DFT results

We ran DFT (r2SCAN) on EuRuGa in P4/nmm and found that its 4s orbital population per Ga atom (occupied states) is 1.1, its gallium 4s band centre (filled states only, Fermi level at zero) is -6.60 eV, its 4p orbital population per Ga atom (occupied states) is 2.0 and its gallium 4p band centre (filled states only, Fermi level at zero) is -2.37 eV.
We ran DFT (r2SCAN) on VRu2Pt in P4/mmm and found that its plasma frequency is 5.81 eV, its root-mean-square Fermi velocity is 4.77 ×10⁵ m/s, its figure of merit ρ0λ is 7.61 ×10⁻¹⁶ Ω m², its ωp,min is 5.22 eV, its max. plasma freq. is 6.09 eV and its ρλ along the most favorable axis is 7.04 ×10⁻¹⁶ Ω m².
We ran r2SCAN+U+rVV10 on (NH4)2Cu2P6O18·8H2O in P-1 and found that its mean atomic volume is 9 A^3/atom.
When LaCoGa6 in P4/mmm is calculated with DFT (r2SCAN), the formation enthalpy is -0.4 eV atom⁻¹.
When Mo2(PO4)(P2O7) in C2 is calculated with r2SCAN+U, the ∂Eg/∂p is -4.5 meV/GPa, the computed V(dE_g/dV) is 0.34 eV, the computed rate of change of the minimum vertical gap with the natural logarithm of volume is 0.32 eV, the relative change in magnetic moment per unit volumetric strain, (dM/M)/(dV/V) is 0.13 and the bulk modulus B is 76.4 GPa.
When GaRhO3 in Cmc21 is calculated with r2SCAN+rVV10, the average net Bader charge per Ga atom is 1.92 e, the average net Bader charge per Rh atom is 1.38 e and the average net Bader charge per O atom is -1.10 e.
We ran r2SCAN+rVV10 on K3NaTl2Cl6 in C2/m and found that its average net Bader charge per K atom is 0.85 e, its average net Bader charge per Na atom is 0.90 e, its average net Bader charge per Tl atom is 0.71 e and its average net Bader charge per Cl atom is -0.81 e.
We ran r2SCAN+U on K2PbPuCl8 in P2/m and found that its magnetic moment is 0.3 Bohr magnetons per atom.